First-principles data

Cr4WC4N (R-3m) by TM (remark: doubtful: it includes the strain energy of another functional's geometry) => formation energy per atom 0.01 eV atom⁻¹
InO₆PbSbSr (F4̄3m) by DFT-HSE06 => computed direct gap E_g,dir 3.221 eV
Hf₂S₄Se₂Sn (P3m1) by rev-vdW-DF2 => electron band mass 0.46 m_0
Cu₇W (Fm3̄m), lattice parameters set to WRh₇ values by DFT-r2SCAN => spin polarisation near the Fermi level 14.01 %, ν_VRH 0.352, polycrystalline longitudinal sound velocity 4.390 km s⁻¹, isotropic aggregate V_S 2.100 km s⁻¹, Debye temperature derived from elastic moduli 292.0 K
silicon (Si) (C2/m), (010) plane strained biaxially by +1.2% by DFT-PBEsol => hole conductivity effective mass (directional harmonic mean) 0.243 m_0, E_strained − E_unstrained 3.485 meV atom⁻¹, mean in-plane stress (negative in compression) 2.212 GPa [measured: unstrained Si (phase not stated): hole mass = 0.16 m_e (lowest hole mass)]
MoPd₉Ta₂ (P4/mmm), (001) plane strained biaxially by +1.2% by MACE-MPA-0 (machine-learned potential) => volume 15.8 Å³ per atom
manganese disulfide (MnS₂) (Fmm2) by r²SCAN-L => average DOS within approximately ±0.2 eV of the Fermi level 0.714 states/eV per atom, average v_F 2.101 10⁵ m/s, spin polarisation near the Fermi level -17.21 %, largest local magnetic moment (spin contribution) 3.067 μB [measured: MnS2 (Pa-3): ordered moment = 5 μB (for Mn, 4.2 K)]
Heusler CuNi₂Sn, (111) plane strained biaxially by -1% by SG4 => average DOS within approximately ±0.2 eV of the Fermi level 0.531 states/eV per atom, average v_F 6.252 10⁵ m/s, E_strained − E_unstrained 2.819 meV atom⁻¹, mean in-plane stress (negative in compression) -3.469 GPa
Cu₈Ga (I4/mmm) by DFT-r2SCAN => volumetric mass density 9.046 g/cc, mean nearest-neighbor separation 2.526 angstrom, length of lattice vector a 7.629 angstrom, unit cell dimension c 3.647 angstrom, mean distance d_avg of the 12 nearest atoms from the Cu site 2.553 angstrom
BiCa₂O₆Os (R3̄), (0001) plane strained biaxially by -1% by HSE12 => largest local magnetic moment (spin contribution) 2.266 μB
AgAl₈Ga₄La₂Pt (I4/mmm) by DFT-PBEsol => volume 18.9 Å³ per atom
Hg₂Pb₃S₃Te₂ (I4̄m2) by DFT-PBEsol => hole conductivity effective mass (directional harmonic mean) 0.948 m_0
K2Ga3 (I4/mmm) by DFT-r2SCAN => formation energy per atom -0.23 eV atom⁻¹
GaGdRh (Cmcm) by DFT-PBEsol => volume 18.9 Å³ per atom
HfO₃Zn (Amm2) by DFT-PBEsol => volume 16.8 Å³ per atom
Rb₂S₄SeTe (P1), +2.4% [001] uniaxial strain, lateral dimensions fixed by DFT-HSE06 => mean nearest-neighbor separation 2.463 angstrom, d_min(Te–first shell) 2.585 angstrom, distance from tellurium to the furthest atom in its first coordination sphere 2.840 angstrom
TiPtRu2 (P21/m) by DFT-r2SCAN => volumetric mass density 12.86 g/cc, mean nearest-neighbor separation 2.650 angstrom, length of lattice vector a 4.783 angstrom, b-axis lattice constant 4.367 angstrom, unit cell dimension c 5.505 angstrom, β (conventional cell) 91.01 deg
Ga4PAsSb2 (Amm2) by DFT (LDA) => Voigt–Reuss–Hill shear modulus 37.45 GPa, E_Hill 94.79 GPa, ν_VRH 0.266, calculated Vickers hardness (empirical relation) 5.655 GPa, polycrystalline longitudinal sound velocity 4.671 km s⁻¹, isotropic aggregate V_S 2.640 km s⁻¹
lapieite (CuNiS₃Sb), (001) plane strained biaxially by +1% by DFT (LDA) => computed bandgap energy 0.27 eV
YTaN2O (P21/c) by DFT-r2SCAN => formation energy per atom -2.26 eV atom⁻¹
C₁₈H₁₂F₄ (P1̄) by rVV10 (remark: doubtful: the cell isn't fully relaxed) => hole conductivity effective mass (directional harmonic mean) 0.576 m_0
CdS₃Sn₂ (I4/mmm), I4mm ordered phase by r²SCAN+D3(BJ) => volume 23.1 Å³ per atom
HfTaNb2O8 (C2/m) by DFT-PBEsol => average DOS within approximately ±0.4 eV of the Fermi level 0.505 states/eV per atom
Nb3SnS5Se3 (P3m1), at 0.5 GPa by vdW-DF2 => average DOS within approximately ±0.4 eV of the Fermi level 0.528 states/eV per atom
Ga₄InP₄Sb (Imm2), biaxially strained by +2% in the (001) plane, cell otherwise fixed by DFT-HSE06 => mean nearest-neighbor separation 2.443 angstrom, d_min(Sb–first shell) 2.661 angstrom, distance from antimony to the furthest atom in its first coordination sphere 2.741 angstrom
In₃Mg₂Y (Cmmm) by DFT-PBEsol => formation energy per atom -0.35 eV atom⁻¹
N₃Zr₄ (R3m), biaxially strained by +1.6% in the (0001) plane, cell otherwise fixed by DFT-PBEsol => E_strained − E_unstrained 9.899 meV atom⁻¹, mean in-plane stress (negative in compression) 7.139 GPa
post-aragonite CaCO3 (Pmmn), at 6 GPa by DFT-r2SCAN => computed direct gap E_g,dir 5.100 eV
CMn₂ (Pnnm) by DFT-r2SCAN => volumetric mass density 6.354 g/cc, mean nearest-neighbor separation 1.974 angstrom, length of lattice vector a 4.612 angstrom, b-axis lattice constant 4.719 angstrom, unit cell dimension c 2.927 angstrom, mean distance d_avg of the 3 nearest atoms from the Mn site 1.976 angstrom
C₃Mo₄Ta₂ (C2/m), (001) plane strained biaxially by -2.4% by DFT-r2SCAN => computed bandgap energy 0.00 eV
Ni3Cu3Ga2 (Pmmm) by BEEF-vdW (remark: doubtful) => average DOS within approximately ±0.2 eV of the Fermi level 0.386 states/eV per atom
CuTa (Cmcm) by DFT-r2SCAN => volume 14.8 Å³ per atom